Computed values

1. MnGaIrO6 (C2/c): r2SCAN+U calculated energy band gap 0.16 eV
2. La5YBi6 (C2/m): HSE06 calculated energy band gap 0.00 eV
3. NaSrCrF6 (P2_1/c): HSE06 calculated energy band gap 5.93 eV
4. Sr3Ga2HfO8 (P-3m1): HSE06 calculated energy band gap 5.13 eV